DFT results

Calculations on BiPTe2IBr (Pm) with GW (G₀W₀@r2SCAN) yield a theoretical band gap of 0.93 eV.

With HSE06, we obtain for Cu3Al3SeS5 (P31m) a theoretical band gap of 0.62 eV.

Calculations on CaV2O6 (C2/m) with HSE06 yield a theoretical band gap of 4.55 eV.

Calculations on Cs2SrRuO6 (Fm-3m) with HSE06 yield a theoretical band gap of 1.47 eV.